CaY6S8 (Fm-3m) by r2SCAN meta-GGA → imaginary part of the interband dielectric function at 3 eV 0.26, imaginary part of the interband dielectric function at 5 eV 4.7
ordered Hf0.5Ti0.5Fe (P4/mmm) by r2SCAN meta-GGA → imaginary part of the interband dielectric function at 3 eV 31, imaginary part of the interband dielectric function at 5 eV 12
Pt3Se4 (R-3m) by r2SCAN+rVV10 → imaginary part of the interband dielectric function at 3 eV 11, imaginary part of the interband dielectric function at 5 eV 4.8
AlBa2Ga4 (P21/m) by r2SCAN meta-GGA → imaginary part of the interband dielectric function at 0.5 eV 47, imaginary part of the interband dielectric function at 0.75 eV 42, imaginary part of the interband dielectric function at 1 eV 33, imaginary part of the interband dielectric function at 1.25 eV 30, imaginary part of the interband dielectric function at 1.5 eV 26, imaginary part of the interband dielectric function at 2 eV 30
BaPSn (P4/nmm) by r2SCAN+rVV10 → imaginary part of the interband dielectric function at 3 eV 5.8, imaginary part of the interband dielectric function at 5 eV 7.6
AgBa6Zn5 (Cmmm) by r2SCAN meta-GGA → imaginary part of the interband dielectric function at 3 eV 4.2, imaginary part of the interband dielectric function at 5 eV 3.2
Ba3Rh4Zn2 (C2/m) by r2SCAN meta-GGA → imaginary part of the interband dielectric function at 0.5 eV 47, imaginary part of the interband dielectric function at 0.75 eV 27, imaginary part of the interband dielectric function at 1 eV 23, imaginary part of the interband dielectric function at 1.25 eV 27, imaginary part of the interband dielectric function at 1.5 eV 25, imaginary part of the interband dielectric function at 2 eV 17
HgSeSn (Cmme) by r2SCAN+rVV10 → imaginary part of the interband dielectric function at 3 eV 20, imaginary part of the interband dielectric function at 5 eV 4.9
Mg2Au (P-62m) by r2SCAN meta-GGA → imaginary part of the interband dielectric function at 0.5 eV 153, imaginary part of the interband dielectric function at 0.75 eV 76, imaginary part of the interband dielectric function at 1 eV 31, imaginary part of the interband dielectric function at 1.25 eV 23, imaginary part of the interband dielectric function at 1.5 eV 24, imaginary part of the interband dielectric function at 2 eV 16
Fe3Ni (I4/mmm) by r2SCAN meta-GGA → imaginary part of the interband dielectric function at 0.5 eV 43, imaginary part of the interband dielectric function at 0.75 eV 28, imaginary part of the interband dielectric function at 1 eV 22, imaginary part of the interband dielectric function at 1.25 eV 21, imaginary part of the interband dielectric function at 1.5 eV 20, imaginary part of the interband dielectric function at 2 eV 19
AgCa2Zn6 (Fm-3m) by r2SCAN meta-GGA → imaginary part of the interband dielectric function at 3 eV 4.7, imaginary part of the interband dielectric function at 5 eV 5.1
BHf4Te5 (C2/m) by r2SCAN+rVV10 → imaginary part of the interband dielectric function at 0.5 eV 29, imaginary part of the interband dielectric function at 0.75 eV 18, imaginary part of the interband dielectric function at 1 eV 15, imaginary part of the interband dielectric function at 1.25 eV 13, imaginary part of the interband dielectric function at 1.5 eV 11, imaginary part of the interband dielectric function at 2 eV 9.1
Al2Ni2Y (P4/nmm) by r2SCAN meta-GGA → imaginary part of the interband dielectric function at 3 eV 7.7, imaginary part of the interband dielectric function at 5 eV 6.4
La6CoIr2Au (R3) by r2SCAN meta-GGA → imaginary part of the interband dielectric function at 0.5 eV 61, imaginary part of the interband dielectric function at 0.75 eV 46, imaginary part of the interband dielectric function at 1 eV 37, imaginary part of the interband dielectric function at 1.25 eV 27, imaginary part of the interband dielectric function at 1.5 eV 22, imaginary part of the interband dielectric function at 2 eV 16
NdCo2Si2 (I4/mmm) by r2SCAN meta-GGA → imaginary part of the interband dielectric function at 3 eV 11, imaginary part of the interband dielectric function at 5 eV 7.8
VZnAl2 (P4/mmm) by r2SCAN meta-GGA → imaginary part of the interband dielectric function at 3 eV 16, imaginary part of the interband dielectric function at 5 eV 16
Cu3PdY2 (Pmm2) by r2SCAN meta-GGA → imaginary part of the interband dielectric function at 0.5 eV 75, imaginary part of the interband dielectric function at 0.75 eV 51, imaginary part of the interband dielectric function at 1 eV 42, imaginary part of the interband dielectric function at 1.25 eV 28, imaginary part of the interband dielectric function at 1.5 eV 18, imaginary part of the interband dielectric function at 2 eV 8.3
MoFe2GaN (P4/mmm) by r2SCAN meta-GGA → imaginary part of the interband dielectric function at 0.5 eV 44, imaginary part of the interband dielectric function at 0.75 eV 31, imaginary part of the interband dielectric function at 1 eV 29, imaginary part of the interband dielectric function at 1.25 eV 25, imaginary part of the interband dielectric function at 1.5 eV 25, imaginary part of the interband dielectric function at 2 eV 23
AsBLaRh3 (Cmcm) by r2SCAN meta-GGA → imaginary part of the interband dielectric function at 0.5 eV 31, imaginary part of the interband dielectric function at 0.75 eV 28, imaginary part of the interband dielectric function at 1 eV 24, imaginary part of the interband dielectric function at 1.25 eV 22, imaginary part of the interband dielectric function at 1.5 eV 18, imaginary part of the interband dielectric function at 2 eV 18
BaPtSb (P63/mmc) by r2SCAN+rVV10 → imaginary part of the interband dielectric function at 3 eV 3.9, imaginary part of the interband dielectric function at 5 eV 6.1
CaAu5In (I-4m2) by r2SCAN meta-GGA → imaginary part of the interband dielectric function at 3 eV 7.5, imaginary part of the interband dielectric function at 5 eV 4.7
MgPd3B (P4/mbm) by r2SCAN meta-GGA → imaginary part of the interband dielectric function at 0.5 eV 41, imaginary part of the interband dielectric function at 0.75 eV 19, imaginary part of the interband dielectric function at 1 eV 18, imaginary part of the interband dielectric function at 1.25 eV 23, imaginary part of the interband dielectric function at 1.5 eV 25, imaginary part of the interband dielectric function at 2 eV 19
FeCoGaGe (F-43m) by r2SCAN meta-GGA → imaginary part of the interband dielectric function at 3 eV 11, imaginary part of the interband dielectric function at 5 eV 11
Y2PdZn3Ga4 (P-4m2) by r2SCAN meta-GGA → imaginary part of the interband dielectric function at 3 eV 15, imaginary part of the interband dielectric function at 5 eV 8.3
Ag2Ge2Y (I4/mmm) by r2SCAN meta-GGA → imaginary part of the interband dielectric function at 0.5 eV 14, imaginary part of the interband dielectric function at 0.75 eV 44, imaginary part of the interband dielectric function at 1 eV 43, imaginary part of the interband dielectric function at 1.25 eV 27, imaginary part of the interband dielectric function at 1.5 eV 19, imaginary part of the interband dielectric function at 2 eV 14
Cu5Mo (P4/mmm) by r2SCAN meta-GGA → imaginary part of the interband dielectric function at 0.5 eV 80, imaginary part of the interband dielectric function at 0.75 eV 77, imaginary part of the interband dielectric function at 1 eV 35, imaginary part of the interband dielectric function at 1.25 eV 25, imaginary part of the interband dielectric function at 1.5 eV 23, imaginary part of the interband dielectric function at 2 eV 16
Ge3IrLa2 (Pmm2) by r2SCAN meta-GGA → imaginary part of the interband dielectric function at 3 eV 12, imaginary part of the interband dielectric function at 5 eV 9.7
AuPdZr (I4mm) by r2SCAN meta-GGA → imaginary part of the interband dielectric function at 3 eV 11, imaginary part of the interband dielectric function at 5 eV 14
BaGaIn2Ru (P4/mmm) by r2SCAN meta-GGA → imaginary part of the interband dielectric function at 0.5 eV 0.73, imaginary part of the interband dielectric function at 0.75 eV 4.2, imaginary part of the interband dielectric function at 1 eV 9.4, imaginary part of the interband dielectric function at 1.25 eV 10, imaginary part of the interband dielectric function at 1.5 eV 12, imaginary part of the interband dielectric function at 2 eV 20
Ge2NiPd (P21/m) by r2SCAN meta-GGA → imaginary part of the interband dielectric function at 3 eV 16, imaginary part of the interband dielectric function at 5 eV 11
ordered Ba0.5Sr0.5Zn (P4/mmm) by r2SCAN meta-GGA → imaginary part of the interband dielectric function at 0.5 eV 54, imaginary part of the interband dielectric function at 0.75 eV 38, imaginary part of the interband dielectric function at 1 eV 29, imaginary part of the interband dielectric function at 1.25 eV 18, imaginary part of the interband dielectric function at 1.5 eV 14, imaginary part of the interband dielectric function at 2 eV 11
AuCa2Zn3 (Fmmm) by r2SCAN meta-GGA → imaginary part of the interband dielectric function at 3 eV 5.6, imaginary part of the interband dielectric function at 5 eV 5.8